Computed values

Hf2TiSiO8 [No. 119]; HSEsol (remark: doubtful: it includes the strain energy of another functional's geometry); enthalpy of mixing ΔH_mix from the I41/amd end members HfSiO4 and HfTiO4: 10.65 meV/atom